Calculated properties

compound & symmetry & case & method & remark & relative total energy (Cmcm phase taken as zero) [meV per atom] \\
\hline
rock salt AgCl & Fm$\bar{3}$m & - & PW91 & doubtful: it includes the strain energy of another functional's geometry & -35.60 \\
α-MoO3 & Pnma & - & rev-vdW-DF2 & - & -17.60 \\
CdVO$_{3}$ & Cmmm & - & B3LYP & doubtful: it includes the strain energy of another functional's geometry & 343.4 \\
rock salt SnTe & Fm$\bar{3}$m & - & DFT-PBE & doubtful: it includes the strain energy of another functional's geometry & -39.98 \\
NaCl-type SnSe & - & - & SCAN & doubtful: it includes the strain energy of another functional's geometry & 22.42 \\
tetragonal CaTiO$_{3}$ & - & - & rigid-ion Morse (force field) & - & 5.35 \\
alpha-NaOH & Cmcm & started as P21/m & PBE0 & doubtful: it includes the strain energy of another functional's geometry & 0.020 \\
LiOH & P4/nmm & - & PBE+D3 & - & -56.94 \\
Mg2La & Immm & - & PET-MAD-S 1.6 (machine-learned potential) & - & -67.79 \\
HfSi$_{2}$ & P6/mmm & - & DFT (r2SCAN) & doubtful: it includes the strain energy of another functional's geometry & 427.1 \\
cubic SrHfO3 & Pm-3m & - & MACE-MPA-0 (machine-learned potential) & - & 30.32 \\
LaAlO$_{3}$ & I4/mcm & - & DFT-PBEsol & - & -82.00 \\
MgTi$_{2}$O$_{5}$ & Pmmn & - & BLYP & - & 120.7 \\
HCrO2 & Pnma & - & PBE+U & doubtful: it includes the strain energy of another functional's geometry & -17.68 \\
PbS & P63mc & - & DFT (r2SCAN) & doubtful: it includes the strain energy of another functional's geometry & 40.05 \\
Co2FeAl & Fm-3m & - & EAM (force field) & - & 2.29 \\